Within HSE06, CuF6Sn (P-1, #2) (under uniaxial strain of -4.5% in the [010] direction) is found to have a longest Cu–X distance (X = first-shell neighbor) of 1.943 Å and an average lateral strain of 0.306 %.
AgAlAu2 (Immm, #71) was studied in PBEsol, where its average volume per atom equals 16.4 Å³/atom.
AuCuSr2 (Amm2, #38) was studied in PBEsol, where its enthalpy of formation equals -0.40 eV/atom.
Within mTASK, CGe4Sn (P3m1, #156) is found to have a density of states N(E) averaged over approximately E_F ± 0.2 eV of 0.120 states/eV per atom.